Q: What does r2SCAN give for trigonal Ge2 Mg1 O8 Sr3 (space group P-3m1, no. 164)?
A: The ρ_calc is 4.91 g cm⁻³ and the cohesive energy (E_coh) is 5.37 eV atom⁻¹.

Task: estimate the r2SCAN result for Zr2RuN2 (space group I4/mmm).
Answer: ρ_calc 8.24 g cm⁻³, cohesive energy (E_coh) 7.02 eV atom⁻¹ and electronic density of states at the Fermi level N(EF) 0.368 per eV per atom

Task: estimate the rev-vdW-DF2 result for LiGa(CN2)2 (space group C222).
Answer: ρ_calc 2.52 g cm⁻³ and energy relative to the most stable decomposition products 89 meV per atom

Task: estimate the r2SCAN result for orthorhombic Cs1 Lu1 O6 Sn2 (space group Cmcm, no. 63).
Answer: ρ_calc 5.40 g cm⁻³, energy relative to the most stable decomposition products 56 meV per atom and cohesive energy (E_coh) 5.15 eV atom⁻¹

Q: What does r2SCAN+rVV10 give for AlBiPo (space group R-3m)?
A: The ρ_calc is 7.02 g cm⁻³, the energy relative to the most stable decomposition products is 39 meV per atom, the cohesive energy (E_coh) is 3.02 eV atom⁻¹ and the electronic density of states at the Fermi level N(EF) is 0.01 per eV per atom.

Task: estimate the r2SCAN result for Tb3Fe2N5 (space group Immm).
Answer: ρ_calc 8.85 g cm⁻³ and energy relative to the most stable decomposition products 27 meV per atom

Task: estimate the r2SCAN+rVV10 result for tetragonal Cl4 Se1 Tl6 (space group P4/mnc, no. 128).
Answer: ρ_calc 7.47 g cm⁻³, energy relative to the most stable decomposition products 13 meV per atom and cohesive energy (E_coh) 3.00 eV atom⁻¹

Q: What does r2SCAN+rVV10 give for rhombohedral Ba1 Hg1 O2 (space group R-3m, no. 166)?
A: The ρ_calc is 6.57 g cm⁻³, the energy relative to the most stable decomposition products is -127 meV per atom and the cohesive energy (E_coh) is 3.96 eV atom⁻¹.

Task: estimate the r2SCAN+rVV10 result for Ba3In9BiTe2 (space group I4/mmm).
Answer: ρ_calc 6.50 g cm⁻³, energy relative to the most stable decomposition products 54 meV per atom, cohesive energy (E_coh) 3.22 eV atom⁻¹ and electronic density of states at the Fermi level N(EF) 0.28 per eV per atom

Task: estimate the r2SCAN result for trigonal Li2 Na1 S1 (space group P-3m1, no. 164).
Answer: ρ_calc 1.32 g cm⁻³, energy relative to the most stable decomposition products 96 meV per atom, cohesive energy (E_coh) 2.83 eV atom⁻¹ and electronic density of states at the Fermi level N(EF) 0.20 per eV per atom

Q: What does r2SCAN give for triclinic F15 Hg8 O4 Sb3 (space group P1, no. 1)?
A: The ρ_calc is 6.39 g cm⁻³, the energy relative to the most stable decomposition products is 37 meV per atom and the cohesive energy (E_coh) is 2.90 eV atom⁻¹.

Q: What does r2SCAN give for Li2SiS3 (space group Cmc21)?
A: The ρ_calc is 1.95 g cm⁻³, the energy relative to the most stable decomposition products is -10 meV per atom and the cohesive energy (E_coh) is 3.99 eV atom⁻¹.
In experiments on Li2SiS3 (Cmc21), the density is 1.97 g/cm³ (equilibrium orthorhombic, calculated from lattice parameters).